First-principles data

1. β-Si3N4 (P63/m), Ge on Si's site next to a vacancy of Si, charge -2, on the N site with 3 Si at 1.73 Å, atom: N with 2 Si at 1.62 to 1.63 Å, 1.9 Å from the defect: r²SCAN ΔSCF (remark: such values missed their lab check) core-level N 1s binding-energy shift (relative to the same site in the perfect crystal) -3.55 eV, core-level N 1s binding-energy shift (relative to the mean over N's sites in the perfect crystal) -3.44 eV, initial-state part of the N 1s shift (relative to the same site in the perfect crystal) -3.36 eV, final-state (screening) part of the N 1s shift (relative to the same site in the perfect crystal) -0.19 eV